MACE-MPA-0 (machine-learned potential) run on tantalum telluride (Ta3Te4) (P63/m) finished: volume per atom = 25.8 Å3/atom